Calculated properties

When Pt₃Te₈ (space group R3̄) is calculated with DFT-r2SCAN, the volumetric mass density is 9.25 g cm⁻³, the E_hull (compound itself excluded from the hull) is 97 meV/atom, the cohesive energy of the solid is 3.45 eV/atom and the D(E_F) is 0.29 per eV per atom.
We ran r2SCAN+rVV10 on Cd2Ge2As3N (space group C2) and found that its volumetric mass density is 5.93 g cm⁻³, its E_hull (compound itself excluded from the hull) is 108 meV/atom, its cohesive energy of the solid is 3.14 eV/atom and its D(E_F) is 0.00 per eV per atom.
When face-centered cubic Th is calculated with r2SCAN+D4, the volumetric mass density is 12.21 g cm⁻³ and the D(E_F) is 1.134 per eV per atom. Measurements on it find a density of 11.66 g/cm³ (cubic, single crystal, 298 K).
When Ho₅PdSb₂ (space group Pnma) is calculated with r2SCAN+rVV10, the volumetric mass density is 9.33 g cm⁻³, the E_hull (compound itself excluded from the hull) is -1 meV/atom and the D(E_F) is 0.55 per eV per atom.
When BaCu (space group R-3m) is calculated with rev-vdW-DF2, the volumetric mass density is 4.84 g cm⁻³, the E_hull (compound itself excluded from the hull) is -42 meV/atom and the D(E_F) is 0.52 per eV per atom.
When TbSeBr (space group Pmmn) is calculated with rev-vdW-DF2, the volumetric mass density is 5.70 g cm⁻³ and the E_hull (compound itself excluded from the hull) is 13 meV/atom.
We ran r2SCAN+rVV10 on Cs2Pt3Se4 (space group Fmmm) and found that its volumetric mass density is 7.56 g cm⁻³, its E_hull (compound itself excluded from the hull) is -9 meV/atom and its cohesive energy of the solid is 4.23 eV/atom.
We ran DFT-r2SCAN on YMoB4 (space group Pbam) and found that its volumetric mass density is 5.96 g cm⁻³, its E_hull (compound itself excluded from the hull) is -41 meV/atom and its cohesive energy of the solid is 6.43 eV/atom.